Ta2NbMo9 (Immm) by optPBE-vdW => near-Fermi-level density of states (DOS, window half-width ≈ 0.4 eV) 0.539 states/eV per atom, excess enthalpy over a mechanical mixture of Fm-3m NbMo<sub>3</sub> and Fm-3m TaMo<sub>3</sub> -0.189 meV per atom
Ru<sub>2</sub>CoCu<sub>4</sub>Al intermetallic (R3m), substitutional Mn on the Ru site (next to 3 Al, 1 Co, 7 Cu and 3 Ru), site fraction 1/8 by LDA => near-Fermi-level density of states (DOS, window half-width ≈ 0.4 eV) 0.800 states/eV per atom, spin polarization ratio near the Fermi energy -18.08 %, net spin magnetic moment per cell 11.29 μB, highest spin magnetic moment among all atomic sites 3.168 μB